Simulation summary

We ran HSE06 on P substituting for Se (P_Se) (site 1 of 2) in triclinic Mo2SeTe3 [P1] (1 of 4 replaced) and found that its calculated widest gap near the Fermi level is 0.352 eV and its calculated gap between filled and empty levels is 0.000 eV. We ran PBEsol+DMFT on Y substituting for Zr (next to 12 Cr, 3 Ta and 1 Zr) in Zr3TaCr8 [Cm] (1 in 9) and found that its largest lasting moment of a d shell in the paramagnet is 0.215 μB and its largest instantaneous moment of a d shell is 2.082 μB. When cubic lutetium(III) fluoride [Pm-3m] is calculated with optB88-vdW, the calculated widest gap near the Fermi level is 6.419 eV and the calculated gap between filled and empty levels is 6.419 eV. We ran PET-OMAD-S (machine-learned potential) on orthorhombic YZn4Ga [Cmmm] and found that its volume is 16.6 Å³/atom. When a neutral Mg-on-Ag antisite (Mg_Ag) (site 2 of 5) in tetragonal MgAg12Sn3 [P4/mmm] (32 atoms per supercell, pure elements as reference) is calculated with BLYP (remark: doubtful: it includes the strain energy of another functional's geometry), the formation energy is -0.59 eV. We ran BEEF-vdW on Fe substituting for Cu (Fe_Cu) in γ-TiCu [P4/nmm] (1 of 16 replaced) and found that its density of states within about 0.4 eV of the Fermi level is 0.678 states/eV per atom, its spin polarisation near the Fermi level is -4.77 %, its net spin moment of the cell is 0.554 μB and its largest spin moment on one atom is 0.765 μB. When the hollandite-type manganese(IV) oxide(110) surface (slab thickness = 6.9 Å) is calculated with PBEsol (remark: not the ground state), the surface energy is 0.78 J/m2. We ran MACE-MPA-0 (machine-learned potential) on Cu substituting for Zn (Cu_Zn) in monoclinic AgZnBi [C2/m] (1 of 8 replaced) and found that its substitution energy is 0.01 eV. When Ta substituting for Zr (Ta_Zr) in hexagonal Sc2ZrAl6 [P6/mmm] (1 of 6 replaced) is calculated with HSE06, the density of states within about 0.4 eV of the Fermi level is 0.307 states/eV per atom. We ran HISS on the (101) surface of SrRh2As2 [I4/mmm] (15.2 Å film) (remark: doubtful: it includes the strain energy of another functional's geometry) and found that its surface energy is 0.76 J/m2. We ran EAM (force field) on the tetragonal Co3Pt4Cu(110) surface [P4/mmm] (slab thickness = 9.5 Å) and found that its surface energy is 2.53 J/m2. We ran PBEsol+DMFT on the tetragonal Ti2ZnSn(100) surface [I4/mmm] (slab thickness = 4.0 Å) and found that its calculated band gap is 0.00 eV. We ran LDA on the orthorhombic Ni2Zr2Ge3(010) surface [Cmcm] (slab thickness = 8.5 Å) and found that its density of states within about 0.2 eV of the Fermi level is 0.742 states/eV per atom. When rhombohedral HfTaCN [R-3m] is calculated with vdW-DF2, the density of states within about 0.2 eV of the Fermi level is 0.293 states/eV per atom. We ran LDA on orthorhombic IrRh3 [Pmmm] and found that its volume is 13.4 Å³/atom. When the orthorhombic TaAlB(100) surface [Cmcm] (slab thickness = 8.2 Å) is calculated with HISS, the calculated band gap is 0.00 eV. We ran sX-LDA on orthorhombic TlGeI3 [Pnma] and found that its calculated band gap is 2.36 eV. We ran PBEsol on Ni4GeSi3 [Cmc21] and found that its bulk modulus is 178 GPa. We ran r2SCAN+SOC on Hf2Zr3C2N3 [I4/mmm] (remark: doubtful: it includes the strain energy of another functional's geometry) and found that its formation energy is -1.65 eV/atom. We ran rVV10 on Nb substituting for Hf (Nb_Hf) in monoclinic hafnium tritelluride [P21/m] (1 of 8 replaced) (remark: doubtful) and found that its substitution energy is 1.03 eV. When Te substituting for Cl (Te_Cl) (site 2 of 2) in orthorhombic Cs2ZrI3Cl3 [Fmm2] (8.33% Te-doped) is calculated with r2SCAN, the net spin moment of the cell is 1.001 μB and the largest spin moment on one atom is 0.432 μB. When monoclinic Rb2KNaPb4Sb4 [Cm] is calculated with HSE06, the volume is 38.5 Å³/atom. When a (110) film of Sc3RuAg2 (about 9 Å thick (on the ordered crystal's own axes), with Cd for the outermost Ag) is calculated with LDA, the work function is 3.66 eV. When the rhombohedral YAgOSe(11-20) surface [R-3m] (slab thickness = 5.9 Å) is calculated with PBEsol (remark: doubtful: the cells may differ in a second way, such as a distortion that only some of them made, so their differences needn't come from the stated change), the surface energy is 0.70 J/m2.